the Σ19 (331)[1-10] symmetric tilt grain boundary in bcc Nb by PBEsol (remark: the same calculation in r2SCAN missed its lab check; may depend on the cell's size) => EGB 1.230 J/m^2